DFT results

Calculations on gaseous Rh(hfac)(C2H4) (name: (ethylene)(hexafluoroacetylacetonato)rhodium) with PBE0-D3(BJ)//ωB97X-D3(BJ) yield a singlet–triplet electronic energy gap (E_T − E_S) of 0.30 eV.